crystal	functional	remark	result
Fd-3m TiW(100) [bcc (100)] on Pm-3m YPd3(100)	r2SCAN+rVV10	-	ideal work of separation 4.43 J m-2; smallest cross-interface atomic separation 2.52 Å; ΔΦ (TiW relative to YPd3) -1.03 eV
film of t-HfO2 (101) on RbNdO2 (0001)	r2SCAN+rVV10	-	ideal work of separation 0.27 J m-2; smallest cross-interface atomic separation 3.19 Å; interface dipole (ID) 0.54 eV
film of Sr3V2O8 (0001) on CaPdF6 (01-12)	r2SCAN+rVV10	-	ideal work of separation 0.73 J m-2; smallest cross-interface atomic separation 2.32 Å; interface dipole (ID) -2.28 eV
α-silicon nitride-structured Si3N4 (0001) covered by TiN (001)	r2SCAN+rVV10	this method failed its lab check	ideal work of separation 1.95 J m-2; W_adh (upper limit 2 × metal surface energy) 1.95 J m-2; equilibrium wetting angle θeq 85 deg